## monoclinic Cs₂FeGaS₄ (#5), (001)-plane biaxial strain: +3%, cell clamped out of plane
WC results
remark: doubtful
hole effective mass m_h* harmonically averaged over directions: 2.829 m₀

## monoclinic ordered In₀.₂₅Ga₀.₅Al₀.₂₅P (#8)
GFN1-xTB (tight binding) results
cell volume per atom: 22.9 Å³/atom